DFT results

a free-standing (001) film of 6 cation layers cut from monoclinic (P21/c) ZrO2, 2×1 cell, bare, doped with 1 N for O and 1 F for O per 54 Å² cell, dopants in the middle layers | one-shot HSE06 on r2SCAN+rVV10 orbitals and geometries (remark: not checked against measurements; the k-mesh can miss a band edge) | ionisation energy (face with the higher vacuum level): 8.48 eV | ionisation energy (face with the lower vacuum level): 8.35 eV | electron affinity (face with the higher vacuum level): 3.47 eV | electron affinity (face with the lower vacuum level): 3.34 eV | theoretical band gap (counting any surface states): 5.01 eV
a free-standing (001) film of 6 cation layers cut from antipolar orthorhombic (Pbca) Hf0.5Zr0.5O2, indexed on a 10.0 × 5.2 × 5.1 Å cell, Hf and Zr in alternate planes, with 2 HF taken up on each face per 53 Å² cell | r2SCAN+rVV10 (remark: the same calculation in HSE06 missed its lab check; sensitive to the arrangement of H; the k-mesh can miss a band edge) | ionisation energy (from the bulk band edge, mean of both faces): 7.31 eV
a free-standing (-111) film of 6 cation layers cut from monoclinic (P21/c) Hf0.5Zr0.5O2, Hf and Zr in alternate planes, bare, doped with 1 La for Hf and 1 F for O per 44 Å² cell, dopants in the second cation layer | one-shot HSE06 on r2SCAN+rVV10 orbitals and geometries (remark: not checked against measurements; the k-mesh can miss a band edge) | ionisation energy (face near the dopants): 7.81 eV | ionisation energy (far face): 7.34 eV | electron affinity (face near the dopants): 2.89 eV | electron affinity (far face): 2.42 eV | theoretical band gap (counting any surface states): 4.93 eV